AgBiW2O8 (C2/m) / HSE06 / average distance d_avg from Ag to the 2 nearest atoms: 2.311 angstrom
InAg₂CuP₂O₈ (C2/m) / HSE06 / average distance d_avg from Ag to the 2 nearest atoms: 2.470 angstrom / average distance d_avg from Cu to the 2 nearest atoms: 1.883 angstrom
AgAuGe₄P₄ (P2/c) / r2SCAN / average distance d_avg from Ag to the 2 nearest atoms: 2.563 angstrom
Zn₂AgCuRb₂S₄ (C2/m) / HSE06 / average distance d_avg from Ag to the 2 nearest atoms: 2.382 angstrom / average distance d_avg from Cu to the 2 nearest atoms: 2.158 angstrom
AgCu₂Fr₃Sb₂ (C2/m) / HSE06 / average distance d_avg from Ag to the 2 nearest atoms: 2.709 angstrom / average distance d_avg from Cu to the 2 nearest atoms: 2.527 angstrom
AgCuNa₁₀As₄ (P2/m) / r2SCAN / average distance d_avg from Ag to the 2 nearest atoms: 2.480 angstrom / average distance d_avg from Cu to the 2 nearest atoms: 2.298 angstrom
AgAuO2 (P21/m) / rev-vdW-DF2 / average distance d_avg from Ag to the 2 nearest atoms: 2.067 angstrom
Pb₁₁SnAg₂Ni₆ (Pm) / r2SCAN / average distance d_avg from Ag to the 2 nearest atoms: 2.719 angstrom
Cs6K4CuAgSb4 (P2/m) / HSE06 / average distance d_avg from Ag to the 2 nearest atoms: 2.691 angstrom / average distance d_avg from Cu to the 2 nearest atoms: 2.536 angstrom
AgAu3Hg4S4 (P-1) / r2SCAN / average distance d_avg from Ag to the 2 nearest atoms: 2.380 angstrom